Within r²SCAN, PdScAs (#186) (no spin) is found to have a mass density of 7.07 g/cm^3, a crystal binding energy relative to isolated atoms of 4.80 eV per atom and a total DOS at the Fermi energy of 0.029 per eV per atom.
Within r²SCAN, Al2O3 (Cmc21) is found to have a mass density of 2.58 g/cm^3 and a crystal binding energy relative to isolated atoms of 6.35 eV per atom. Experiment gives Al2O3 (phase not stated) a density of 3.97 g/cm³ (298 K, fibers) and a cohesive energy of 3081.9 kJ/mol (atomization enthalpy from thermochemical formation enthalpies).
Within r2SCAN+rVV10, CdSrO2 (#166) is found to have a mass density of 6.56 g/cm^3, an energy above the convex hull of competing phases of 21 meV per atom and a crystal binding energy relative to isolated atoms of 4.41 eV per atom.
Within r2SCAN+rVV10, Ni3Bi2S2 (Pmm2) is found to have a mass density of 8.43 g/cm^3, a crystal binding energy relative to isolated atoms of 3.95 eV per atom and a total DOS at the Fermi energy of 0.523 per eV per atom. Experiment gives Ni3Bi2S2 (parkerite, Pmc21) a density of 8.4 g/cm³.
beta-BiI was studied in r2SCAN+D3, where its mass density equals 6.82 g/cm^3 and its energy above the convex hull of competing phases equals 13 meV per atom.
In3Ni2Li3O8 (#22) was studied in r2SCAN+U, where its mass density equals 6.12 g/cm^3 and its energy above the convex hull of competing phases equals 31 meV per atom.
Within r2SCAN+U, K3Ti2F9 (P321) is found to have a mass density of 2.91 g/cm^3 and an energy above the convex hull of competing phases of 54 meV per atom.
Ga2HgO2Se2 (#4) was studied in r²SCAN, where its mass density equals 6.34 g/cm^3, its energy above the convex hull of competing phases equals 85 meV per atom and its crystal binding energy relative to isolated atoms equals 3.57 eV per atom.
FeF2 (#122) was studied in r2SCAN+U, where its mass density equals 3.45 g/cm^3. When FeF2 (rutile, P42/mnm) is measured, the density is 4.28 g/cm³.
Fe5P3O13H (#4) was studied in r2SCAN+U, where its mass density equals 4.22 g/cm^3 and its energy above the convex hull of competing phases equals 35 meV per atom.
TaRbCl6 (#216) was studied in r2SCAN+rVV10, where its mass density equals 3.30 g/cm^3 and its crystal binding energy relative to isolated atoms equals 4.00 eV per atom.
Within GGA-PBE, TiOF (#59) is found to have a mass density of 3.49 g/cm^3, an energy above the convex hull of competing phases of 64 meV per atom, a crystal binding energy relative to isolated atoms of 6.21 eV per atom and a total DOS at the Fermi energy of 0.50 per eV per atom. Experiment gives TiOF (rutile, P42/mnm) a density of 4.22 g/cm³ (X-ray density, X-ray cell).
Within r²SCAN, W2MgLi2O8 (#2) is found to have a mass density of 6.54 g/cm^3, an energy above the convex hull of competing phases of -4 meV per atom and a crystal binding energy relative to isolated atoms of 5.88 eV per atom.
Within r2SCAN+rVV10, Ta5As3Te4 (#160) is found to have a mass density of 10.30 g/cm^3, a crystal binding energy relative to isolated atoms of 5.58 eV per atom and a total DOS at the Fermi energy of 0.43 per eV per atom.
Within r²SCAN, BiHgPd4Mg2 (#123) is found to have a mass density of 10.54 g/cm^3, an energy above the convex hull of competing phases of 64 meV per atom, a crystal binding energy relative to isolated atoms of 3.27 eV per atom and a total DOS at the Fermi energy of 0.39 per eV per atom.
Within r2SCAN+U, FeKO2 (#166) is found to have a mass density of 4.21 g/cm^3.